Task: estimate the r2SCAN result for a Zn atom (neighbours O at 1.88, 1.91 and 2.00 Å; nearest metal Zn at 3.10 Å; 2.26 Å from the defect) at an O vacancy (charge +2; the missing O was bonded to 1 Ga and 2 Zn; nearest metals Zn at 2.3 Å, Ga at 2.3 Å, Ga at 3.0 Å, Zn at 3.2 Å and Ga at 3.8 Å) in amorphous InGaZnO4 of low density (5.53 g/cm³) (remark: such values missed their lab check; a learned potential made the glass; includes a lasting rearrangement of the glass).
Answer: quadrupole coupling C_Q of ⁶⁷Zn 44.4 MHz and field-gradient asymmetry η 0.78